Calculated properties

[r²SCAN] CsCl-type RhIn (space group Pm-3m), Ru substituting for In, 1 in 16: average DOS within approximately ±0.4 eV of the Fermi level = 0.502 states/eV per atom, electron spin polarization in an energy window around E_F = -6.73 %, net spin magnetic moment per cell = 3.966 μB, largest local magnetic moment (spin contribution) = 2.337 μB
[r²SCAN] LaIr4B4 (space group P42/n), neutral B vacancy, 36-atom cell: average DOS within approximately ±0.4 eV of the Fermi level = 0.351 states/eV per atom
[PBEsol] hexagonal YCu3Ga2 (space group #194): average DOS within approximately ±0.4 eV of the Fermi level = 0.436 states/eV per atom, polycrystalline shear modulus in the Voigt-Reuss-Hill approximation = 41.21 GPa, Young's modulus E in the Hill approximation = 109.6 GPa, elastic stiffness coefficient c11 = 184.4 GPa, elastic stiffness coefficient c12 = 110.8 GPa, elastic stiffness coefficient c13 = 60.87 GPa
[MS0] monoclinic In2Al2N3As (space group #6), neutral antisite Al on the In sublattice (site 2 of 4), 32-atom supercell: average DOS within approximately ±0.4 eV of the Fermi level = 0.109 states/eV per atom